Compound	Space group	Method	Result
K2OSeCl4	P4mm	r2SCAN	formation energy -1.4 eV per atom
LiRu2As	Fm-3m	r²SCAN, for the best-conducting or the mean polarisation	energy of the lowest plasmon for the best-conducting or the mean polarisation 1.89 eV